Simulation summary

Crystal; Case; Method; Al-P WBO (bond to leaving group); Intrinsic atomic orbital (IAO) charge on the Al center [e]; Partial charge on the leaving phosphorus from intrinsic atomic orbital analysis [e]; Bond order (Wiberg) of the nascent Al–Cl bond
first transition state (TS1) along the pathway by which HCl breaks the Al–P bond of Al(OH)2(H2O)-PH2 (a cluster representing AlP) in water; "3 further explicit waters, etchant at 1 mol/L, its parts already together, a path on which the metal first binds the new group; at this point: Al-Cl forms"; ωB97M-V/SMD//B3LYP-D4; 0.83; 1.28; -0.35; 0.21